First-principles data

Mn₂GeSe₄ in I4̄2m / HSE06 / calculated Eg: 2.04 eV
GaAu₄Ca₅ in P4/mmm / LDA / calculated Eg: 0.00 eV
Sn₅MgSe₆ in C2/m, +3.6% shear strain between [100] and [010] / HSE06 / calculated Eg: 0.39 eV
Pt₂HfS₆ in P3̄1m / MN15-L / calculated Eg: 1.51 eV
Al₃In₄N₇ in R3m / mBEEF / calculated Eg: 1.74 eV
La8Sb3As2S3 in C2/m, +1% uniaxial strain along [001], other dimensions held / HSEsol+SOC / calculated Eg: 0.00 eV
SrEu3Mg4 in P4/mmm / PBEsol+U / calculated Eg: 0.00 eV
GaSc₃Ba₂O₈ in P3 / HISS / calculated Eg: 5.51 eV